First-principles data

Mo4Se3Te5 in Pm, No. 6, selenium-site bromine (Br_Se) (site 1 of 3), 1 out of 6
functional: r2SCAN+rVV10
substitution energy: 0.84 eV

B-tantalum pentoxide in C2/c, No. 15, tantalum-site iridium (Ir_Ta), 1 out of 8
functional: vdW-DF2
remark: doubtful: it includes the strain energy of another functional's geometry
substitution energy: 9.00 eV

indium vanadate-I, oxygen-site sulfur (S_O) (site 1 of 5), 1 out of 32
functional: PBEsol
substitution energy: 3.23 eV

Ga2GeO5 in Pnnm, No. 58, gallium-site boron (B_Ga) (5-fold site), 1 out of 8
functional: r2SCAN+D3(BJ)-ATM
substitution energy: 0.78 eV

rhombohedral BiAlO3, bismuth-site selenium (Se_Bi), 1 out of 8
functional: HSE06
remark: doubtful: it includes the strain energy of another functional's geometry
substitution energy: 4.31 eV

Cu2CdSnS2Se2 in C2, No. 5, tin-site gallium (Ga_Sn), 1 out of 4
functional: optB88-vdW
remark: doubtful: it includes the strain energy of another functional's geometry
substitution energy: -0.55 eV

Ga4As3Sb in I-42m, No. 121, gallium-site silicon (Si_Ga), 1 out of 20
functional: r2SCAN
remark: doubtful
substitution energy: 1.59 eV

Mg3Cd4S6Se in Cm, No. 8, sulfur-site arsenic (As_S) (site 2 of 6), 1 out of 12
functional: PBEsol
remark: doubtful: it relaxed to a cell whose proportions differ from the given one's by over 8%
substitution energy: 3.19 eV

Zr4O in Pm-3m, C substituting for O, 1 in 7
functional: MACE-MPA-0 (machine-learned potential)
substitution energy: 4.57 eV

wurtzite-stannite copper zinc germanium sulfide in Pmn2_1, No. 31, copper-site silver (Ag_Cu), 1 out of 8
functional: HSE06
substitution energy: 0.55 eV

Rb3FeO3 in C2/m, No. 12, iron-site indium (In_Fe), 1 out of 4
functional: PBEsol
substitution energy: 0.08 eV

Nb4ZnC2P in P-6m2, No. 187, zinc-site gallium (Ga_Zn), 1 out of 4
functional: r2SCAN+D3(BJ)-ATM
substitution energy: -0.77 eV

CrNbCN in R3m, No. 160, niobium-site molybdenum (Mo_Nb), 1 out of 7
functional: MACE-MPA-0 (machine-learned potential)
substitution energy: 1.03 eV

Sr2Pd4In3Ga in P-4m2, Ca substituting for Sr, 1 in 8
functional: HSE06
remark: doubtful: it includes the strain energy of another functional's geometry
substitution energy: 0.14 eV

powellite (calcium molybdate), oxygen-site selenium (Se_O), 1 out of 16
functional: PBEsol
substitution energy: 4.46 eV

6R-tantalum disulfide, tantalum-site copper (Cu_Ta) (site 1 of 2), 1 out of 8
functional: PET-OMAD-S (machine-learned potential)
remark: doubtful: it includes the strain energy of another functional's geometry
substitution energy: 3.86 eV

gallium(II) sulfide in R-3m, No. 166, gallium-site titanium (Ti_Ga), 1 out of 14
functional: rVV10
substitution energy: 0.21 eV

Sr2Rh3Sn in R-3m, No. 166, strontium-site calcium (Ca_Sr), 1 out of 8
functional: r2SCAN+SOC
remark: doubtful: it includes the strain energy of another functional's geometry
substitution energy: -0.29 eV

Pd4Ni2Ge2Si in Amm2, Zn substituting for Pd (site 1 of 3), 1 in 16
functional: r2SCAN
substitution energy: 0.90 eV

La4Ag3Zn in P4/mmm, No. 123, zinc-site indium (In_Zn), 1 out of 4
functional: r2SCAN+SOC
remark: doubtful: it includes the strain energy of another functional's geometry
substitution energy: -0.57 eV

Bi2GeO5 in Cm, Cl substituting for O (site 3 of 4), 1 in 20
functional: r2SCAN
remark: doubtful: it includes the strain energy of another functional's geometry
substitution energy: 2.17 eV

IrPd7 in Fm-3m, Li substituting for Ir, 1 in 4
functional: SevenNet-0 (machine-learned potential)
substitution energy: -1.88 eV

BaWO4 in C2/c, Co substituting for W, 1 in 4
functional: mBEEF
remark: doubtful: it includes the strain energy of another functional's geometry
substitution energy: 8.66 eV

ZrNiCuAl in P-3m1, No. 164, aluminum-site gallium (Ga_Al) (next to 6 Ni), 1 out of 8
functional: r2SCAN
substitution energy: 0.19 eV